Simulation summary

RuCoSi2 (P21), (100) surface, 9.2 Å film by GGA-PBE -> surface energy 2.35 J/m²
PtNi₂(001) surface (Immm), 7.7 Å film by r²SCAN (remark: doubtful: it includes the strain energy of another functional's geometry) -> surface energy 2.17 J/m²
C54 TiGe2 (Fddd), (010) surface, 8.5 Å film by MACE-MPA-0 (machine-learned potential) -> surface energy 1.34 J/m²
LaCu₂Sn₂(100) surface (P4/nmm), 9.0 Å film by r²SCAN (remark: doubtful: it includes the strain energy of another functional's geometry) -> surface energy 1.03 J/m²